First-principles data

compound, system, theory, remark, smallest bonded N–H distance [angstrom], longest N–H bond [angstrom], nitrogen–silicon bond length [angstrom], substrate–adsorbate bond distance d(N–W) [angstrom]
non-crystalline Si₃N₄ functionalized with NH₂ at 4.3 groups/nm² and NH at 4.3 groups/nm², "surface N atom (bonded to 2 H and Si, and to W of the adsorbate; level with the adsorbate-free surface's top heavy atom) beside intact adsorbed WF6, coverage 0.86 per nm²", r2SCAN+rVV10, "one small patch, and a learned potential made the glass; the surface is metastable, as it has a lower form; partly dissociated, with a bond stretched by over 18%", 1.01, 1.02, 1.77, 2.31